First-principles data

crystal  space group  system  method  remark  result
CoAl  Pm-3m  interstitial F, most stable site, F next to 2 Al and 2 Co, F taken from F2 gas  RPBE on rescaled r2SCAN geometries  not checked against measurements; run without spin, though r2SCAN would give the crystal moments  heat of solution without zero-point correction 1.53 eV; energy of dissolution (r2SCAN ZPVE included) 1.57 eV
nickel monoaluminide  Pm-3m, #221  V_Al–C complex, C next to 5 Ni and 1 Al, host Ni displaced off the lattice sites, including the vacancy's formation, C taken from diamond, removed Al referred to the pure element  PBEsol on rescaled r2SCAN geometries  not checked against measurements  heat of solution without zero-point correction 3.91 eV
hydrogenated amorphous silicon, with 10% H (modelled as H12Si108)  -  one HCl molecule, at one cell's lowest site, centred 2.78 Å from the nearest atom of the undisturbed glass, closest contact H to Si 2.07 Å  PBE0-D3(BJ) on r2SCAN+rVV10 geometries  not checked against measurements; a learned potential made the glass; for the intact gas, which may also react with the glass  gas insertion energy E_ins (w.r.t. the free gas, negative for binding) 0.18 eV
ditantalum nitride  P-31m, #162  Si_{N}, lowest-energy inequivalent site  r²SCAN  not checked against measurements  solution energy of Si relative to bulk Si and N2 5.15 eV
a-SiOCN containing 11 at.% H (Si40O40N18C10H14 cell)  -  one HF molecule, energetically preferred site in one glass model, centered 1.89 Å from the nearest atom of the unperturbed network, closest approach H–O at 1.56 Å  r2SCAN on r2SCAN+rVV10 geometries  not checked against measurements; the glass is a bond-switching model; for the intact gas, which may also react with the glass  gas insertion energy E_ins (w.r.t. the free gas, negative for binding) -0.62 eV
hafnium nitride  Fm-3m, #225  Si_{Hf}, element-rich limits at μ_i = μ_i(pure element) or where a vacancy formation energy reaches zero, other compounds neglected  RPBE on r2SCAN geometries  not checked against measurements  dissolution energy of Si from bulk Si (Hf-rich) 4.13 eV; dissolution energy of Si from bulk Si (N-rich) 3.36 eV
amorphous Si3N4 with one added Be atom  -  in the 0 charge state, mean over the most stable site of each cell  r²SCAN  not checked against measurements; a learned potential made the glass; the guest binds to a flaw of the glass in some cells  dissolution energy relative to bulk Be -0.52 eV; incorporation energy relative to an isolated Be atom -4.32 eV
amorphous TaC with one added Mo atom  -  atom relaxed after insertion at the largest voids, unweighted mean over sites  PBEsol on r2SCAN geometries  not checked against measurements; a learned potential made the glass; the glass settled further at some sites  dissolution energy relative to bulk Mo -0.92 eV
interstitial Co in 42% H a-SiC:H  -  charge +2, Fermi level at the gap centre, ⟨lowest-energy site⟩ averaged over the simulation cells  r2SCAN+rVV10 on r2SCAN geometries  not checked against measurements; the glass is a bond-switching model; charge or spin leaves the guest in some cells  dissolution energy relative to bulk Co 4.09 eV; incorporation energy relative to an isolated Co atom -0.80 eV
amorphous phase of Si3N4  -  one N2 molecule, energetically preferred site in one glass model, centered 2.63 Å from the nearest atom of the unperturbed network, closest approach N–N at 2.55 Å  PBE0-D3(BJ) on r2SCAN+rVV10 geometries  not checked against measurements; a learned potential made the glass; for the intact gas, which may also react with the glass  gas insertion energy E_ins (w.r.t. the free gas, negative for binding) 0.96 eV
TiSi2  Fddd  Mo on Si's site, rich limits set by the pure elements or spontaneous vacancies, ignoring other compounds  PBEsol on r2SCAN geometries  not checked against measurements  dissolution energy of Mo from bulk Mo (Ti-rich) 0.90 eV; dissolution energy of Mo from bulk Mo (Si-rich) 1.91 eV
scandium trialuminide  Pm-3m, #221  Mn_{Sc}, element-rich limits at μ_i = μ_i(pure element) or where a vacancy formation energy reaches zero, other compounds neglected  PBEsol on r2SCAN geometries  not checked against measurements  dissolution energy of Mn from bulk Mn (Al-rich) 0.27 eV; dissolution energy of Mn from bulk Mn (Sc-rich) 2.16 eV